Computed values

ordered Hf0.25Zr0.75O2 (No. 166) was studied in MACE-MPA-0+D3(BJ) (machine-learned potential), where its atomic volume equals 11 Å³/atom.

Within r2SCAN, WVN2 (No. 156) is found to have an atomic volume of 11 Å³/atom.

Within PBEsol, ordered ZnSe0.5Te0.5 (No. 156) (remark: doubtful: it includes the strain energy of another functional's geometry) is found to have a ΔEf of -0.5 eV/atom.

Within TPSS, Hf4Co7Ge6 (No. 229) is found to have a near-Fermi-level density of states (DOS, window half-width ≈ 0.4 eV) of 0.453 states/eV per atom.

Within rev-vdW-DF2, Li2RhAl (No. 216) is found to have a ΔEf of -0.4 eV/atom.

AgAu3O2 (No. 166) was studied in PBEsol, where its electron effective mass equals 0.73 m_e.

Within r2SCAN+D3(BJ), 1T-TiTe2 (No. 164) ((0001) in-plane biaxial strain of -2.4%, no out-of-plane cell relaxation) is found to have a near-Fermi-level density of states (DOS, window half-width ≈ 0.2 eV) of 0.422 states/eV per atom, an average Fermi velocity of 4.564 10⁵ m/s, a ΔE vs. the undeformed cell of 11.21 meV/atom and a mean in-plane stress σ∥ (positive = tensile) of -2.788 GPa.

Ga3Pb (No. 221) was studied in PBE, where its D_calc equals 7.577 g/cm^3, its mean nearest-neighbor separation equals 3.183 Å, its lattice parameter a equals 4.502 Å and its average of the 12 shortest interatomic distances from the Pb site equals 3.183 Å.

A freestanding sheet of ScInSe2Te was studied in r2SCAN+D3(BJ) (remark: without LO-TO splitting), where its highest phonon wavenumber at q = 0 (without LO–TO splitting) equals 275 cm^-1.

HfSiC2 (No. 160) was studied in PBE, where its calculated minimum direct energy gap equals 1.268 eV.

CsCl-type CoAl (biaxial ε∥ = -1%, (001) plane) was studied in PBE, where its atomic volume equals 11 Å³/atom.

In experiments on unstrained SiO2 (quartz, P3121), the band gap is 9.0 eV (approximate). SiO2 (P6222) (+4.5% uniaxial strain along [1-100], other dimensions held) was studied in PBEsol, where its calculated band-gap energy equals 5.2 eV.

Within revPBE, cubic GeSe (biaxial ε∥ = -1.5%, (001) plane) is found to have a ΔE vs. the undeformed cell of 5.879 meV/atom and a mean in-plane stress σ∥ (positive = tensile) of -2.596 GPa.

Within r2SCAN, Na3YBr6 (Fm-3m) is found to have a lattice parameter a of 11.14 Å, a D_calc of 3.063 g/cm^3 and a mean nearest-neighbor separation of 3.000 Å.

SrCoNO2 (P4/mmm) was studied in PBEsol, where its total magnetic moment per atom equals 0.1 Bohr magnetons per atom.

Within r2SCAN, ordered MoS0.25Se1.75 (No. 6) (biaxial ε∥ = +0.75%, (001) plane) is found to have a calculated band-gap energy of 0.9 eV.